formula, space group, case, experimental value, theory, remark, result
ordered MoS0.5Se1.5, P3m1, -, -, HSE06@PBE, -, calculated widest gap near the Fermi level 1.150 eV; calculated gap between filled and empty levels 1.150 eV
ordered Mg0.25Cd0.75O, Pm-3m, -, -, SevenNet-l3i5 (machine-learned potential), -, volume 13 Å³/atom
alpha-TiPt(001) slab, -, 19.3 Å slab, -, r²SCAN, -, calculated band gap 0.0 eV
AuGaPAs, R3m, "(11-20) surface, 5.8 Å film", -, GGA-PBEsol, -, electron affinity 4.8 eV
TaSiC2, -, "slab cut parallel to the (11-20) plane, about 10 Å thick, orientation given in the ordered crystal's axes, with hafnium in place of the outermost tantalum", -, revPBE, -, work function 3.0 eV
trigonal Te(10-11) slab, -, 8.4 Å slab, -, GGA-PBE, -, surface energy 0.3 J/m2
ordered Hf0.5Zr0.5S2, C2/m, -, -, PET-OMAD-S+D3(BJ) (machine-learned potential), -, volume 20 Å³/atom
orthorhombic CdP2, -, "P_{i}^0, 24 atoms per supercell", undoped CdP2 (phase not stated): band gap 2.02 eV, AM05, doubtful, calculated widest gap near the Fermi level 0.343 eV